formula; symmetry; system; functional; remark; result
AlB4N5; I-4; (001) plane strained biaxially by +3%; PET-MAD-S 1.6 (machine-learned potential); -; "energy relative to the unstrained cell 23.91 meV/atom; mean in-plane stress, positive in tension 18.04 GPa"
TaVCu6Zn4; I4/mmm; at 10 GPa; MACE-MPA-0 (machine-learned potential); without LO-TO splitting; highest zone-center phonon frequency 245 cm⁻¹